Simulation summary

crystal & space group & case & functional & remark & result \\
\hline
an adatom of Ti on free-standing monolayer WS2 (2H) under 2% biaxial tension & - & - & r2SCAN+rVV10 with spin–orbit coupling & such values missed their lab check & transition level above valence band (+2/+1) -0.22 eV; transition level below conduction band (+2/+1) 1.64 eV; transition level relative to the vacuum level (+2/+1) -6.01 eV; transition level above valence band (+1/0) 0.39 eV; transition level below conduction band (+1/0) 1.04 eV; transition level relative to the vacuum level (+1/0) -5.40 eV \\
HfSiO$_4$ & I4$_1$/amd & Fe atom occupying a Hf lattice site (Fe$_{\mathrm{Hf}}$), net spin 7 μB at charge +1 and 6 μB at charge 0, in a metastable form at charge 0 & r2SCAN & one charge would lose its carrier to a band; depends on the cell's size; this method missed its lab check & transition level above valence band (+1/0) -0.16 eV; transition level below conduction band (+1/0) 6.15 eV \\
monoclinic As$_2$Se$_3$ & P2$_1$/c & Cr atom occupying an As lattice site (Cr$_{\mathrm{As}}$), on the 4e site with 3 Se neighbours at a mean 2.42 Å & HSE06 & less sure for a partly filled d or f shell; this method missed its lab check & transition level above valence band (0/-1) 1.25 eV; transition level below conduction band (0/-1) 0.78 eV \\
Ga$_7$AlAs$_8$ & F-43m & Rh atom occupying an Al lattice site (Rh$_{\mathrm{Al}}$), an ordered alloy & DD-RSH-CAM & spin-orbit coupling matters here, and is left out; less sure for a partly filled d or f shell; a charge may not be stable & transition level above valence band (-1/-2) 1.51 eV; transition level below conduction band (-1/-2) 0.20 eV \\
ZrSiO4 & I41/amd & W on Zr's site & DD-RSH-CAM & spin-orbit coupling matters here, and is left out; less sure for a partly filled d or f shell; the carriers may be the host's own; a charge may not be stable & transition level above valence band (0/-1) 6.05 eV; transition level below conduction band (0/-1) 1.94 eV; transition level above valence band (-1/-2) 7.47 eV; transition level below conduction band (-1/-2) 0.53 eV \\
an extra Ti atom in porous organosilicate glass (SiCOH) with two methyl groups to three Si & - & mean over cells' lowest sites & r2SCAN & not checked against measurements; the glass is a bond-switching model & transition level above valence band (+2/+1) 2.48 eV; transition level above valence band (+1/0) 3.56 eV \\
In$_3$AlAs$_4$ & P-43m & Ir atom occupying an Al lattice site (Ir$_{\mathrm{Al}}$), an ordered alloy & G₀W₀@r2SCAN + r2SCAN+rVV10 relaxation energies & spin-orbit coupling matters here, and is left out; less sure for a partly filled d or f shell; not converged with the cell's size; not checked against measurements & transition level above valence band (+2/+1) 0.36 eV \\
cubic InP & F-43m & Pt atom occupying an In lattice site (Pt$_{\mathrm{In}}$), net spin 3 μB at charge 0 and 2 μB at charge -1 & HSE06 & the spin is unsure & transition level above valence band (0/-1) 0.81 eV; transition level below conduction band (0/-1) 0.53 eV \\
diamond (C) & - & C vacancy complexed with substitutional O (V$_{\mathrm{C}}$–O$_{\mathrm{C}}$), net spin 0 μB at charge +2 and 1 μB at charge +1 & DD-r2SCAN & may be a broken-symmetry spin state & transition level above valence band (+2/+1) 0.19 eV; transition level below conduction band (+2/+1) 5.40 eV \\
α-Al2O3 & R-3c & Re on Al's site, net spin 1 μB at charge +3 and 2 μB at charge +2 & DD-r2SCAN & - & transition level above valence band (+3/+2) 1.85 eV; transition level below conduction band (+3/+2) 8.30 eV \\
rhombohedral Bi$_2$Se$_3$ & - & Au in an interstitial position (Au$_{\mathrm{i}}$) & r2SCAN+rVV10 with HSE06 band edges + a hydrogenic model with r2SCAN's band mass & a lower state may be missing; spin-orbit coupling matters here, and is left out; less sure for a partly filled d or f shell; this method missed its lab check & transition level above valence band (+1/0) 0.81 eV; transition level below conduction band (+1/0) 0.00 eV \\
an extra Ta atom in amorphous Si3N4 & - & mean over cells' lowest sites & r2SCAN & not checked against measurements; a learned potential made the glass; the guest binds to a flaw of the glass in some cells; charge or spin leaves the guest in some cells & transition level above valence band (+1/0) 1.84 eV \\
α-AlF3 & - & Bi substitutional on Al & r2SCAN with HSE06 band edges & spin-orbit coupling matters here, and is left out; an unsure finite-size correction; a charge may not be stable; the host's gap may be too narrow & transition level above valence band (-1/-2) 9.41 eV; transition level below conduction band (-1/-2) 1.11 eV \\
tetragonal SrTiO$_3$ & - & Ti vacancy (V$_{\mathrm{Ti}}$), net spin 1 μB at charge -1 and 0 μB at charge -2, in a metastable form at charge -2 & r2SCAN & one charge is never the lowest (negative U); depends on the cell's size; may include a distortion of the host itself; this method missed its lab check & transition level above valence band (-1/-2) 1.05 eV; transition level below conduction band (-1/-2) 1.25 eV \\
ZnTe & F-43m & Ni atom occupying a Zn lattice site (Ni$_{\mathrm{Zn}}$), net spin 2 μB at charge 0 and 1 μB at charge -1 & HISS & this method missed its lab check & transition level above valence band (0/-1) 1.06 eV; transition level below conduction band (0/-1) 1.57 eV \\
4H-SiC & P6$_3$mc & P atom occupying a C lattice site complexed with a N atom occupying a C lattice site (P$_{\mathrm{C}}$–N$_{\mathrm{C}}$), in its lowest form at each charge & DD-r2SCAN & the pair may not be bound; its two charges lie on unlike sites or axes; not checked against measurements & transition level above valence band (+2/+1) 2.71 eV; pressure coefficient of the transition level's height above the valence band (+2/+1) 4 meV/GPa; pressure coefficient of the transition level's depth below the conduction band (+2/+1) -1 meV/GPa \\
2H-MoTe$_2$ & - & Er atom occupying a Mo lattice site (Er$_{\mathrm{Mo}}$) & HSE06 & a charge may not be stable; not checked against measurements; 4f levels left out & transition level above valence band (-2/-3) 1.14 eV; transition level below conduction band (-2/-3) 0.06 eV \\
low quartz (SiO$_2$) & - & Li in an interstitial position complexed with a Mg atom occupying a Si lattice site (Li$_{\mathrm{i}}$–Mg$_{\mathrm{Si}}$), net spin 2 μB at charge +1 and 1 μB at charge 0 & DD-r2SCAN & the spin is unsure & transition level above valence band (+1/0) 2.93 eV; transition level below conduction band (+1/0) 7.65 eV \\
InGaZnO$_4$ & P2/m & W atom occupying an In lattice site complexed with a Hf atom occupying an In lattice site (W$_{\mathrm{In}}$–Hf$_{\mathrm{In}}$), with its cations ordered, on the In site with 6 O neighbours at a mean 2.19 Å and the In site with 6 O neighbours at a mean 2.19 Å, net spin 1 μB at charge +3 and 2 μB at charge +2, in a metastable form at charge +2 & DD-r2SCAN & the pair isn't bound at some charges & transition level above valence band (+3/+2) 2.96 eV; transition level below conduction band (+3/+2) 1.12 eV \\
Pb2ZrTiO6 & R3m & Pd on Ti's site & HSE06 & less sure for a partly filled d or f shell; a charge may not be stable; the host's gap is unsure & transition level above valence band (0/-1) 1.76 eV; transition level below conduction band (0/-1) 2.15 eV; transition level above valence band (-1/-2) 1.88 eV; transition level below conduction band (-1/-2) 2.04 eV \\
interstitial Ir in organosilicate glass (SiCOH) where methyl groups number one-third of the Si atoms & - & mean over cells' lowest sites & r2SCAN & not checked against measurements; the glass is a bond-switching model & transition level above valence band (+1/0) 2.52 eV; transition level above valence band (0/-1) 4.01 eV \\
monoclinic HfO2 & P21/c & C on O's site next to Lu on Hf's site, in its lowest form at each charge & DD-r2SCAN & its two charges lie on unlike sites or axes; not checked against measurements & transition level above valence band (+3/+2) 2.97 eV; pressure coefficient of the transition level's height above the valence band (+3/+2) -41 meV/GPa; pressure coefficient of the transition level's depth below the conduction band (+3/+2) 49 meV/GPa \\
interstitially incorporated Sb in amorphous Si$_3$N$_4$ & - & mean over cells' lowest sites & HSE06 on r2SCAN geometries & not checked against measurements; a learned potential made the glass; the guest binds to a flaw of the glass in some cells; charge or spin leaves the guest in some cells & transition level above valence band (0/-1) 2.37 eV \\
hexagonal La$_2$O$_3$ & P-3m1 & Cr atom occupying a La lattice site (Cr$_{\mathrm{La}}$), net spin 4 μB at charge -1 and 5 μB at charge -2, in a metastable form at charge -1 & HSE06 & one charge is never the lowest (negative U); the spin is unsure & transition level above valence band (-1/-2) 4.28 eV; transition level below conduction band (-1/-2) 0.96 eV \\